DFT results

Q: What does rev-vdW-DF2 give for the band of the O-H stretch of OH bonded to Si (2 modes per cell) at the reacting site after the step Ga-O-H* + HfCl4 → Ga-O-HfCl3* + HCl (earlier: GaMe3 binds at O-H and loses Me as CH4, then H2O replaces the grafted group's Me with OH, releasing CH4 (twice)) on α-cristobalite SiO2(101) with 4.9 single silanols per nm² (1.6 nm² cell) (remark: such values missed their lab check in r2SCAN+rVV10; the product may have lower forms)?
A: The harmonic wavenumber (intensity-weighted mean) is 3666 cm-1.